| compound | case | theory | remark | barrier height from the separately adsorbed reactants [eV] |
|---|---|---|---|---|
| reaction MoCp(CO)2(NO)* + H* → Mo(CO)2(NO)* + CpH* on Mo(321) precovered with 10.8 H per nm² | surface cell area 1.67 nm² | RPBE//rev-vdW-DF2 | an adsorbed state may be short-lived; the layer rearranges into a higher form than its reference, and a lower one may exist; only an estimate, as no saddle converged; further bonds break past the saddle | 2.68 |
| the reaction Rh(acac)(CO)2* + H* → Rh(CO)2* + Hacac* on Rh(100) | Hacac: acetylacetone (enol), acac: acetylacetonate | RPBE//rev-vdW-DF2 | DFT didn't follow the whole path | 1.46 |
| *CH3C(O)2CHC(CH2)O + *O → *CH3C(O)2CHC(CH)O + *OH on Ir(100) | - | r2SCAN+rVV10//rev-vdW-DF2 | the same calculation in rev-vdW-DF2 missed its lab check | 1.31 |